First-principles data

Q: What does PET-MAD-S 1.6 (machine-learned potential) give for a Ta₂V(1 1 0) slab in #139 (slab thickness = 4.5 Å)?
A: The surface energy is 2.64 J/m².